Calculated properties

[transition-state theory on r²SCAN+rVV10] amorphous MoO3 with 4.1 OH per nm² (a model of molybdenum's native oxide), HfCl4 adsorbed on a full inhibitor layer of butylphosphonic acid (bound by BuPO3H2 + OH* → PC4H10O3* + H2O; 3.4 per nm²), less one molecule per cell,, 1.46 nm² cell (remark: not checked against measurements; one patch of a glass that a learned potential made; the reference layer relaxed to a lower form; with estimated vibrations): Arrhenius activation energy of molecular desorption at 250 °C = 1.39 eV, log10 of the prefactor of molecular desorption in s⁻¹ at 250 °C = 17.8, base-10 logarithm of the rate constant for desorption of the intact molecule in s⁻¹ at 150 °C = 1.2, base-10 logarithm of the rate constant for desorption of the intact molecule in s⁻¹ at 250 °C = 4.4, base-10 logarithm of the rate constant for desorption of the intact molecule in s⁻¹ at 350 °C = 6.5
[transition-state theory on r²SCAN+rVV10] amorphous SiO2 with 4.1 OH per nm², RuO4 adsorbed on a full inhibitor layer of acetic acid (bound by AcOH + OH* → C2H3O2* + H2O; 3.4 per nm²), 1.45 nm² cell (remark: not checked against measurements; one patch of a glass that a learned potential made; the slab has a lower form; with estimated vibrations): Arrhenius activation energy of molecular desorption at 250 °C = 0.49 eV, log10 of the prefactor of molecular desorption in s⁻¹ at 250 °C = 15.4, base-10 logarithm of the rate constant for desorption of the intact molecule in s⁻¹ at 150 °C = 9.6, base-10 logarithm of the rate constant for desorption of the intact molecule in s⁻¹ at 250 °C = 10.7, base-10 logarithm of the rate constant for desorption of the intact molecule in s⁻¹ at 350 °C = 11.4
[transition-state theory on r²SCAN+rVV10] clean Mo(110), MoCl5 adsorbed on a full inhibitor layer of methanethiol (bound by MeSH → CH3S* + ½ H2; 7.8 per nm²), less one molecule per cell,, surface cell area 1.54 nm² (remark: not checked against measurements; each molecule is taken to wait as the bound ion; the adsorbed precursor is ionized, so this holds only at about one per cell; with estimated vibrations): Arrhenius activation energy of molecular desorption at 400 °C = 2.61 eV, log10 of the prefactor of molecular desorption in s⁻¹ at 400 °C = 16.8, base-10 logarithm of the rate constant for desorption of the intact molecule in s⁻¹ at 250 °C = -8.3, base-10 logarithm of the rate constant for desorption of the intact molecule in s⁻¹ at 400 °C = -2.7, base-10 logarithm of the rate constant for desorption of the intact molecule in s⁻¹ at 550 °C = 0.9
[transition-state theory on rev-vdW-DF2//r²SCAN+rVV10] OH- and NH-terminated β-Si3N4(0001) (6.0 OH/nm², 6.0 NH/nm²), (2,4-dimethylpentadienyl)(ethylcyclopentadienyl)ruthenium adsorbed, surface cell area 1.50 nm² (remark: not checked against measurements; the slab has a lower form): Arrhenius activation energy of molecular desorption at 250 °C = 0.75 eV, base-10 logarithm of the rate constant for desorption of the intact molecule in s⁻¹ at 150 °C = 9.1, base-10 logarithm of the rate constant for desorption of the intact molecule in s⁻¹ at 250 °C = 10.8, base-10 logarithm of the rate constant for desorption of the intact molecule in s⁻¹ at 350 °C = 11.9, base-10 logarithm of the rate constant for desorption of the intact molecule in s⁻¹ at 450 °C = 12.7
[transition-state theory on optB88-vdW//r²SCAN+rVV10] clean (100)-oriented TiN surface, MoCl5 adsorbed on a full inhibitor layer of acetylacetone (enol) (bound by Hacac → C5H7O2* + ½ H2; 3.4 per nm²), less one molecule per cell,, surface cell area 1.78 nm² (remark: not checked against measurements; with estimated vibrations): Arrhenius activation energy of molecular desorption at 400 °C = 2.87 eV, base-10 logarithm of the rate constant for desorption of the intact molecule in s⁻¹ at 250 °C = -8.4, base-10 logarithm of the rate constant for desorption of the intact molecule in s⁻¹ at 400 °C = -2.2, base-10 logarithm of the rate constant for desorption of the intact molecule in s⁻¹ at 550 °C = 1.7
[transition-state theory on r²SCAN+rVV10] clean W(110), HfCl4 adsorbed on a full inhibitor layer of benzenethiol (bound by PhSH → C6H5* + S* + ½ H2; 2.0 per nm²), less one molecule per cell,, surface cell area 1.48 nm² (remark: not checked against measurements; with estimated vibrations): Arrhenius activation energy of molecular desorption at 250 °C = 2.59 eV, log10 of the prefactor of molecular desorption in s⁻¹ at 250 °C = 18.3, base-10 logarithm of the rate constant for desorption of the intact molecule in s⁻¹ at 150 °C = -12.5, base-10 logarithm of the rate constant for desorption of the intact molecule in s⁻¹ at 250 °C = -6.6, base-10 logarithm of the rate constant for desorption of the intact molecule in s⁻¹ at 350 °C = -2.6
[transition-state theory on optB88-vdW//r²SCAN+rVV10] amorphous InGaZnO4 with 6.9 OH per nm², aniline adsorbed, 1.16 nm² cell (remark: not checked against measurements; one patch of a glass that a learned potential made; the slab has a lower form): Arrhenius activation energy of molecular desorption at 250 °C = 1.03 eV, base-10 logarithm of the rate constant for desorption of the intact molecule in s⁻¹ at 150 °C = 6.1, base-10 logarithm of the rate constant for desorption of the intact molecule in s⁻¹ at 250 °C = 8.5, base-10 logarithm of the rate constant for desorption of the intact molecule in s⁻¹ at 350 °C = 10.0, base-10 logarithm of the rate constant for desorption of the intact molecule in s⁻¹ at 450 °C = 11.2
[transition-state theory on optB88-vdW//r²SCAN+rVV10] amorphous Al2O3 with 7.2 OH per nm², MoO2Cl2 adsorbed on a full inhibitor layer of pivalic acid (bound by tBuCOOH + OH* → C5H9O2* + H2O; 3.6 per nm²), less one molecule per cell,, 1.11 nm² cell (remark: not checked against measurements; one patch of a glass that a learned potential made; the slab has a lower form; with estimated vibrations): Arrhenius activation energy of molecular desorption at 400 °C = 1.03 eV, base-10 logarithm of the rate constant for desorption of the intact molecule in s⁻¹ at 250 °C = 7.3, base-10 logarithm of the rate constant for desorption of the intact molecule in s⁻¹ at 400 °C = 9.6, base-10 logarithm of the rate constant for desorption of the intact molecule in s⁻¹ at 550 °C = 11.0
[transition-state theory on optB88-vdW//r²SCAN+rVV10] amorphous Ta2O5 with 4.7 OH per nm², tetrakis(ethylmethylamido)hafnium adsorbed, 1.27 nm² cell (remark: not checked against measurements; crowded by its periodic images; one patch of a glass that a learned potential made; the slab has a lower form): Arrhenius activation energy of molecular desorption at 250 °C = 2.07 eV, base-10 logarithm of the rate constant for desorption of the intact molecule in s⁻¹ at 150 °C = -2.4, base-10 logarithm of the rate constant for desorption of the intact molecule in s⁻¹ at 250 °C = 2.4, base-10 logarithm of the rate constant for desorption of the intact molecule in s⁻¹ at 350 °C = 5.5, base-10 logarithm of the rate constant for desorption of the intact molecule in s⁻¹ at 450 °C = 7.8
[transition-state theory on r²SCAN+rVV10] bare Cu(111), HfCl4 adsorbed on a full inhibitor layer of 1,3-dimethylimidazol-2-ylidene (bound by IMe → C5H7N2* + ½ H2; 3.4 per nm²), 1.48 nm² cell (remark: not checked against measurements; the adsorbed precursor has a lower state, perhaps behind a barrier; with estimated vibrations): Arrhenius activation energy of molecular desorption at 250 °C = 0.69 eV, log10 of the prefactor of molecular desorption in s⁻¹ at 250 °C = 16.8, base-10 logarithm of the rate constant for desorption of the intact molecule in s⁻¹ at 150 °C = 8.6, base-10 logarithm of the rate constant for desorption of the intact molecule in s⁻¹ at 250 °C = 10.2, base-10 logarithm of the rate constant for desorption of the intact molecule in s⁻¹ at 350 °C = 11.2
[transition-state theory on ωB97M-V//r²SCAN+rVV10] hydroxylated monoclinic HfO2(-111) surface with 2.3 terminal and 2.3 bridging OH groups per nm², (dimethylamino)trimethylsilane adsorbed, surface cell area 1.31 nm² (remark: not checked against measurements): Arrhenius activation energy of molecular desorption at 250 °C = 1.19 eV, base-10 logarithm of the rate constant for desorption of the intact molecule in s⁻¹ at 150 °C = 5.7, base-10 logarithm of the rate constant for desorption of the intact molecule in s⁻¹ at 250 °C = 8.5, base-10 logarithm of the rate constant for desorption of the intact molecule in s⁻¹ at 350 °C = 10.3, base-10 logarithm of the rate constant for desorption of the intact molecule in s⁻¹ at 450 °C = 11.6
[transition-state theory on r²SCAN+rVV10] amorphous WO3 surface bearing 4.1 OH groups per square nanometer, a model of the native oxide on W metal, MoO2Cl2 adsorbed, surface cell area 1.46 nm² (remark: not checked against measurements; one patch of a glass that a learned potential made): Arrhenius activation energy of molecular desorption at 250 °C = 0.65 eV, log10 of the prefactor of molecular desorption in s⁻¹ at 250 °C = 17.0, base-10 logarithm of the rate constant for desorption of the intact molecule in s⁻¹ at 150 °C = 9.2, base-10 logarithm of the rate constant for desorption of the intact molecule in s⁻¹ at 250 °C = 10.7, base-10 logarithm of the rate constant for desorption of the intact molecule in s⁻¹ at 350 °C = 11.7, base-10 logarithm of the rate constant for desorption of the intact molecule in s⁻¹ at 450 °C = 12.4
[transition-state theory on rev-vdW-DF2//r²SCAN+rVV10] clean Ru(0001), HfCl4 adsorbed on a full inhibitor layer of 1,2,4-triazole (bound by triazole → C2H3N3*; 3.8 per nm²), surface cell area 1.57 nm² (remark: not checked against measurements; with estimated vibrations): Arrhenius activation energy of molecular desorption at 250 °C = 2.10 eV, base-10 logarithm of the rate constant for desorption of the intact molecule in s⁻¹ at 150 °C = -7.5, base-10 logarithm of the rate constant for desorption of the intact molecule in s⁻¹ at 250 °C = -2.7, base-10 logarithm of the rate constant for desorption of the intact molecule in s⁻¹ at 350 °C = 0.6
[transition-state theory on r²SCAN+rVV10] clean (001) surface of C54-TiSi2, tricarbonyl(trimethylenemethane)ruthenium adsorbed on a full inhibitor layer of butanethiol (bound by BuSH → C4H9S* + H*; 5.1 per nm²), less one molecule per cell,, surface cell area 1.57 nm² (remark: not checked against measurements; the slab has a lower form; with estimated vibrations): Arrhenius activation energy of molecular desorption at 250 °C = 0.48 eV, log10 of the prefactor of molecular desorption in s⁻¹ at 250 °C = 17.6, base-10 logarithm of the rate constant for desorption of the intact molecule in s⁻¹ at 150 °C = 11.8, base-10 logarithm of the rate constant for desorption of the intact molecule in s⁻¹ at 250 °C = 12.9
[transition-state theory on optB88-vdW//r²SCAN+rVV10] pristine Si–Co–Si trilayer-terminated CoSi2(111), tetrakis(dimethylamido)hafnium adsorbed, surface cell area 1.10 nm² (remark: not checked against measurements): Arrhenius activation energy of molecular desorption at 250 °C = 2.88 eV, base-10 logarithm of the rate constant for desorption of the intact molecule in s⁻¹ at 150 °C = -9.4, base-10 logarithm of the rate constant for desorption of the intact molecule in s⁻¹ at 250 °C = -2.8, base-10 logarithm of the rate constant for desorption of the intact molecule in s⁻¹ at 350 °C = 1.6, base-10 logarithm of the rate constant for desorption of the intact molecule in s⁻¹ at 450 °C = 4.8
[transition-state theory on rev-vdW-DF2//r²SCAN+rVV10] AlN(0001), with NH2 on three in four of the top Al atoms and NH3 on the rest, carrying the product of N-H* + Mo(NtBu)2(NMe2)2 → N-Mo(NtBu)2(NMe2)* + HNMe2, H2 adsorbed, 1.00 nm² cell (remark: not checked against measurements; the polar slab has an unscreened field; the precursor's own reaction is doubtful): Arrhenius activation energy of molecular desorption at 250 °C = 0.00 eV, base-10 logarithm of the rate constant for desorption of the intact molecule in s⁻¹ at 150 °C = 11.7, base-10 logarithm of the rate constant for desorption of the intact molecule in s⁻¹ at 250 °C = 11.7, base-10 logarithm of the rate constant for desorption of the intact molecule in s⁻¹ at 350 °C = 11.7, base-10 logarithm of the rate constant for desorption of the intact molecule in s⁻¹ at 450 °C = 11.7